DFT results

Calculations on LuCr2AlO6 (R3) with HSEsol yield a VRH shear modulus G of 111.2 GPa, a Hill Young's modulus E_H of 287.0 GPa, a C11 of 390.7 GPa, a C12 of 184.0 GPa, a C13 of 149.8 GPa and a C33 of 320.9 GPa.